Simulation summary

[GLLB-SC] Ga3P2As (P3m1, no. 156), applied [11-20]–[0001] shear of +3%: hole conductivity effective mass (directional harmonic mean) = 0.206 m₀
[PBEsol] Bi2CuLiS6 (R3, no. 146), biaxially strained by -1.2% in the (0001) plane: density of states N(E) averaged over approximately E_F ± 0.2 eV = 0.700 states/eV per atom, E_strained − E_unstrained = 1.395 meV atom⁻¹, average in-plane stress (tensile positive) = -0.805 GPa